Computed values

HfSiO4 (I41/amd), La on Hf's site next to Ti on Hf's site, charge +1, spin 1, about C1 symmetry, nucleus: O with 1 Si at 1.65 Å and 1 Hf at 2.08 Å, 7.05 Å from the atom with the most spin
functional: DD-PBE0 on HSE06 geometries
isotropic ¹⁷O hyperfine coupling a: -29.5 MHz
axial ¹⁷O hyperfine coupling b (A∥ = a + 2b): -45.2 MHz
quadrupole coupling eQVzz/h of ¹⁷O: -9.16 MHz
net spin on the atom (in its Voronoi cell): 0.550 electrons

Si(SiH3)2F-H + OH⁻ + N(CH3)4⁺ (aq), Si-H bond cleavage (Si cluster), 3 additional explicit water molecules, 1 M preassociated etchant, associative pathway
functional: LC-ωPBE-D3(BJ)/SMD//B3LYP-D4
remark: this method missed its lab check
Gibbs energy barrier at 25 °C (largest rise from the reactants or any minimum reached first): 50.1 kJ/mol
log10 of the Eyring rate per bond in s⁻¹ (25 °C, 1 mol/L of preassociated etchant): 4.0

gas-phase reaction of Ti(CH3)Cl3 with HN(CH3)2 to form Ti(N(CH3)2)(CH3)Cl2 by proton transfer and HCl elimination
functional: transition-state theory with Eckart tunneling on CCSD(T)//ωB97X-D3(BJ)
remark: the same calculation in ωB97M-V missed its lab check on rates; its basis overbinds saddles with such heavy atoms, so the barrier is probably too low
log10 of the rate constant in cm³ molecule⁻¹ s⁻¹ (100 °C, high-pressure limit): -21.3
log10 of the rate constant in cm³ molecule⁻¹ s⁻¹ (200 °C, high-pressure limit): -19.8
log10 of the rate constant in cm³ molecule⁻¹ s⁻¹ (300 °C, high-pressure limit): -18.8
log10 of the rate constant in cm³ molecule⁻¹ s⁻¹ (400 °C, high-pressure limit): -18.0

InAl3As4 (P-43m), Ba on In's site, an ordered alloy
functional: HSE06
remark: not checked against measurements
transition level above valence band (+1/0): 0.41 eV
transition level below conduction band (+1/0): 1.74 eV
transition level above valence band (0/-1): 0.86 eV
transition level below conduction band (0/-1): 1.29 eV

a-InGaZnO4 at a low density of 4.75 g/cm³, O atom (bonded to 1 In, 1 Ga and 1 Zn; 2.71 Å from the defect) at an O vacancy holding one H (charge -1; as H on metal; the missing O was bonded to 2 In, 1 Ga and 1 Zn; nearest metals In at 1.7 Å, Ga at 2.0 Å, In at 2.4 Å, Zn at 2.7 Å and Zn at 3.4 Å)
functional: r2SCAN
remark: not checked against measurements; a learned potential made the glass; it may ionize in a larger cell; metals trap two of the electrons, and in HSE06 such forms are almost never as stable as charge +1; without the cell's charged background, about 0.2 eV higher per unit of positive charge; with the core hole its sign may differ
initial-state O 1s binding-energy shift (relative to its element's mean in the defect-free film): -0.37 eV
initial-state O 1s binding-energy shift (relative to the same atom without the defect): -0.01 eV

clean Mo(110), N atom (bonded to O and Co, and to 3 Mo of the surface) of intact adsorbed Co(CO)3(NO), surface coverage 0.89 nm⁻²
functional: r²SCAN ΔSCF on r²SCAN+rVV10 geometries
remark: its lab check passed, but had no case like this
core-level N 1s binding energy (from the Fermi level, calibrated to one measured line): 398.88 eV

monoclinic ZrO2, Ga-Ta pair (Ga(Zr)–Ta(Zr)), charge +1, spin 1/2, about C1 symmetry, nucleus: Ga with 6 O at 1.91 to 2.15 Å, part of the defect, 2.15 Å from the atom with the most spin
functional: DD-PBE0 on HSE06 geometries
remark: a lower, rearranged state exists
quadrupole coupling eQVzz/h of ⁶⁹Ga: 21.6 MHz
net spin on the atom (in its Voronoi cell): -0.007 electrons

clean NiAl(110), ordered monolayer of the phosphonic acid C12H24F3O3P (R-PO(OH)2 → RPO3H* + ½ H2, R = 12,12,12-trifluorododecyl)
functional: r²SCAN+rVV10 on rev-vdW-DF2 geometries
remark: not checked against measurements; a small difference, which magnifies errors
reaction energy per added molecule (on going from 2.89 to 3.46 per nm², negative if favourable): -2.9 eV
reaction energy per added molecule (on going from 3.46 to 4.33 per nm², negative if favourable): -3.8 eV

cyclo[CH2CH2CH2CH2CH2] adsorbed on Sc/Si-terminated ScSi(010) (axes c < a < b)
functional: detailed balance with unit sticking on optB88-vdW//rev-vdW-DF2
remark: the same calculation in rev-vdW-DF2 missed its lab check on binding energies
log10 of the desorption rate constant in s⁻¹ (200 °C): 10.7
log10 of the desorption rate constant in s⁻¹ (300 °C): 11.7
log10 of the desorption rate constant in s⁻¹ (400 °C): 12.4

cubic AlAs (No. 216), (100) biaxial tension, equal in-plane strains, zero out-of-plane normal stress
functional: r2SCAN
stiffness of the softest long-wavelength acoustic wave (at 20% biaxial strain): 7.4 GPa

aqueous equilibrium [MoO(OH)3(H2O)] + NO3⁻ + H⁺ ⇌ [MoO(NO3)(OH)2(H2O)2], ligand, in any protonation state: nitrate
functional: ωB97M-V/SMD//B3LYP-D4 with 12 explicit outer waters
remark: not checked against measurements, and ωB97M-V/SMD's mean absolute error on binding constants is 2.5 log units
log10 of the equilibrium constant at 25 °C: 0.5
standard Gibbs energy of reaction at 25 °C: -2.9 kJ/mol

cubic TiN (No. 225), vacancy-mediated Sc diffusion, substituting for Ti, as a complex with a vacant Ti site
functional: optB86b-vdW on r²SCAN geometries
remark: the same calculation in r2SCAN missed its lab check
activation energy of diffusion at a fixed vacancy concentration: 3.86 eV

acid dissociation [Cr(C3H3O4)(H2O)4]²⁺ ⇌ [Cr(C3H2O4)(H2O)4]⁺ + H⁺ in water, ligand, in any protonation state: malonate
functional: LC-ωPBE-D3(BJ)/SMD//B3LYP-D4 with no outer waters and a literature proton hydration energy
remark: the same calculation in ωB97M-V/SMD missed its lab check; the method's mean absolute error on like measurements is 4.1 log units
pKa at 25 °C: -5.0

hexagonal Ta2AlC (No. 194), Cd interstitial
functional: optB86b-vdW on r²SCAN geometries
remark: not checked against measurements; it pushes an atom of Al off its site
solution energy (against bulk Cd): 3.02 eV

free-standing single-layer hexagonal BN, one impact of a neutral 25 eV F atom, normal incidence on a 0 K slab, aimed 0.1 Å off the highest B, the path missing an B at the top by 0.10 Å and an N at the top by 1.38 Å, z measured downward from the host's highest atom, negative above it
functional: r²SCAN molecular dynamics
remark: one trajectory, not a mean
depth of the projectile (at 49.4 fs): -1.39 Å
depth of the projectile (at 73 fs): -1.78 Å
depth of the projectile (at 96.9 fs): -2.09 Å

polar orthorhombic (Pca21) HfO2 with Gd on 12.5% of the cation sites and compensating vacancies on 3.12% of the O sites, (001) film at 0% biaxial strain, one quasi-random Hf28Gd4O62 cell, uniform polarization reversal through the tetragonal structure
functional: r²SCAN+rVV10
remark: this method missed its lab check; real films switch at far lower fields
intrinsic coercive field from the path's steepest slope (forward): 10.2 MV/cm
intrinsic coercive field from the path's steepest slope (backward): 2.2 MV/cm

monoclinic (P21/c) Hf0.5Zr0.5O2 with Sc on 6.25% of cation sites and Cl on 3.12% of anion sites, stress-free, Hf15Zr15Sc2O62Cl2 SQS supercell, one configuration
functional: r2SCAN
mean static permittivity (at fixed strain): 19.6
lowest principal static permittivity (at fixed strain): 16.4
middle principal static permittivity (at fixed strain): 20.6
highest principal static permittivity (at fixed strain): 21.7

bare W(110), ordered monolayer of the phosphonic acid C7H9O3P (R-PO(OH)2 → RPO3H* + ½ H2, R = benzyl), 4.04 molecules per nm², 2 per cell
functional: BEEF-vdW on rev-vdW-DF2 geometries
remark: not checked against measurements
reaction energy per molecule (from the uncoated surface and the gas, negative if favourable): -2.40 eV
work function of the uncoated surface: 5.07 eV

Ni(111) bearing 1.2 terrace Br per nm², etch step *Ni + *Br → NiBr(g) (the Ni is an adatom, and takes Br from the terrace), 0.83 nm² surface cell
functional: RPBE//r²SCAN+rVV10
remark: not checked against measurements; the open-shell product is less sure
reaction energy (to the separated products): 2.41 eV
desorption energy of the gaseous product: 2.57 eV

vapor-phase conversion of Pt(CH3)2(CO) into PtH(CH3)2(OH)(CO) via H2O oxidative addition
functional: PW6B95-D3(BJ)//ωB97X-D3(BJ)
remark: the same calculation in ωB97M-V missed its lab check on transition metals' reaction enthalpies; a species has a lower, rearranged form
reaction enthalpy at 298 K: 58.8 kJ/mol

wurtzite AlN (No. 186), Be-O pair (Be(Al)–O(N)), charge 0, atom: Al with 1 O at 1.84 Å and 3 N at 1.87 to 1.88 Å, 1.8 Å from the defect
functional: HSE06 ΔSCF on r²SCAN geometries
remark: such values missed their lab check, which had only other elements
core-level Al 2p binding-energy shift (relative to the perfect crystal): 0.48 eV

amorphous In-Ga-Zn-O (In:Ga:Zn = 3:1:1), O atom (bonded to 2 In, 1 Ga and 1 Zn; 3.85 Å from the defect) at interstitial H (charge +1; as a hydroxyl; nearest metals Zn at 2.3 Å, In at 2.6 Å, In at 2.6 Å, In at 2.6 Å and In at 3.0 Å)
functional: HSE06 on r²SCAN geometries
remark: such values missed their lab check; a learned potential made the glass; the structure isn't a minimum in HSE06; includes a lasting rearrangement of the glass
quadrupole coupling C_Q of ¹⁷O: 4.10 MHz

crystalline SiO2 in the α-cristobalite form, (101) face, with 4.9 F atoms/nm², ligand transfer F* + Htfac → tfac* + HF (tfac = trifluoroacetylacetonate), which hands tfac to a top Si atom (originally bonded to 3 O and 1 F), 1.63 nm² surface cell
functional: RPBE//r²SCAN+rVV10
remark: not checked against measurements; the product has a lower form
reaction energy (from the separated reactants to the separated products): 1.54 eV
desorption energy of the gaseous product: -0.27 eV

non-crystalline Ga-Zn oxide of metal composition Ga:Zn = 5:1, Zn atom (with a share of the trapped electrons; neighbours O at 2.00, 2.04 and 2.13 Å; nearest metal Ga at 2.60 Å; 1.6 Å from the defect) at an O vacancy (charge 0; the missing O was bonded to 1 Ga and 2 Zn; nearest metals Ga at 1.5 Å, Zn at 1.6 Å, Zn at 2.5 Å, Ga at 3.2 Å and Ga at 3.5 Å)
functional: r2SCAN
remark: such values missed their lab check; a learned potential made the glass
quadrupole coupling C_Q of ⁶⁷Zn: -12.8 MHz
field-gradient asymmetry η: 0.82

Co(iPr-amd)2 adsorbed on Si-terminated CoSi2(111) precovered with 2.0 N(CH3)2 per nm², 1.49 nm² cell, iPr-amd: N,N'-diisopropylacetamidinate
functional: optB88-vdW//rev-vdW-DF2
remark: the same calculation in rev-vdW-DF2 missed its lab check on clean surfaces; it binds differently on the clean surface
change in adsorption energy from the clean surface (positive if weaker): 1.07 eV

Pca2_1 Hf0.5Zr0.5O2 (100) slab in vacuum (4 cation layers), polar c axis, layer-by-layer Hf/Zr ordering, 2 adsorbed H2O per face per 26 Å² surface unit cell
functional: r²SCAN+rVV10
remark: not checked against measurements; sensitive to the arrangement of H
vacuum level at the polarization's positive face minus that at its negative face: -0.26 eV

otherwise hydrogen-terminated diamond(110), reaction H(g) + SiH2Cl* → SiH2* + HCl(g) (abstraction by a radical) at a surface C atom, next to an H-covered C atom, in-plane cell area 1.07 nm²
functional: r²SCAN+rVV10
H-Cl distance at the transition state (a bond that the reaction forms): 1.60 Å
Si-Cl distance at the transition state (a bond that the reaction breaks): 2.32 Å
lower bound on the transition state's imaginary frequency: 506 cm-1

4H-SiC, Al on the C site, at a cubic (k) C lattice site, total spin moment 2 μB in the +3 charge state and 1 μB in the +2 charge state
functional: HISS + one-dimensional multiphonon theory with HSE06 coupling
remark: the spin is unsure; the same atoms are lower as another defect; the repulsion is overstated; such values missed their lab check badly, and real capture can be far faster
direct multiphonon capture cross-section at 300 K (hole capture at charge +2): 4.3e-20 cm²

bare bixbyite In2O3(111), surface In atom (bonded to 5 O, and to Cl of the adsorbate; 0.8 Å below the adsorbate-free surface's top heavy atom; one of 2 alike) beside reacted SiCl4 (split into Cl3Si (on O) and Cl (on In)), coverage 0.56 per nm²
functional: PBEsol ΔSCF on r²SCAN+rVV10 geometries
remark: its lab check passed, but had no case like this; other products may be lower
core-level In 3d5/2 binding-energy shift (relative to the substrate's own line): -0.02 eV

reaction Ir(Cp)* + O* → Ir* + cyclo[CH(O)CHCHCHCH]* on Ir(100)
functional: RPBE//rev-vdW-DF2
remark: the saddle is only one stage's, and another may be higher; DFT didn't follow the whole path; the saddle is mainly another motion than the bond's breaking
activation barrier from the separately adsorbed reactants: 2.29 eV

thermal ALD of CuAl on Al/Cu-terminated η2-CuAl(001) (axes b < c < a) from Cu(acac)2, then AlI3, then H2, doses: 10 Pa for 2 s then 100 Pa for 10 s then 100 Pa for 10 s, with 5 s purges, acac: acetylacetonate
functional: a mean-field microkinetic model on optB88-vdW//rev-vdW-DF2 (worse than guessing on published processes)
remark: this model missed its lab check; growth from the precursor alone may be false; the precursor already loosens a ligand as it lands; the model has no sink for the precursor's carbon, so any that stays limits growth; saturation is unsure, as dense layers rebuild the surface; no growth of CuAl, with solid Al2O3 favoured; that may be false, as this functional puts deposition too far uphill
net Al growth per cycle (100 °C): -0.0052 atoms/nm²
net Cu growth per cycle (100 °C): 0.00 atoms/nm²
net Al growth per cycle (200 °C): 0.00 atoms/nm²
net Cu growth per cycle (200 °C): 0.00 atoms/nm²
net Al growth per cycle (300 °C): -0.048 atoms/nm²
net Cu growth per cycle (300 °C): 0.00 atoms/nm²

GeSe2 glass, reaction Ge-Se + H2S → Ge-SH + H-Se of one molecule with one Ge-Se bond, one site chosen for a low-lying TS, d(Ge–Se) = 2.4 Å, ∠Ge–Se–Ge = 81°, 4 Se on the attacked Ge, 2 Ge on the leaving Se
functional: PBE0-D3(BJ) on r²SCAN+rVV10 geometries
remark: not checked against measurements; a learned potential made the glass
energy of the molecule beside the bond before it reacts (relative to the free gas and the empty glass): -0.51 eV